* gas-phase dissociative electron attachment e⁻ + SiF3(NHMe) → SiF3⁻ + NHMe: PBE0-D3(BJ)//ωB97X-D3(BJ) (remark: not checked against measurements) thermochemical threshold at 0 K 2.30 eV
* alpha-Al$_2$O$_3$ (space group R$\bar{3}$c, no. 167), iron on the aluminum site, μ$_{tot}$(q = +1) = 2 μB, μ$_{tot}$(q = 0) = 3 μB, q = 0 in a metastable atomic configuration: HISS (remark: a lower electronic state was found; such barriers missed their lab check, and real ones can be far lower) classical hole trapping barrier from configuration-coordinate potential energy curves, defect charge 0 before capture 0.19 eV, non-radiative hole-capture barrier by Marcus theory, starting from charge state 0 0.11 eV